Simulation summary

Crystal; Space group; Functional; Calculated band gap [eV]; experiment
SrIn2O4; C2; LDA; 1.23; SrIn2O4 (tunnel structure, Pnma): band gap 3.6 eV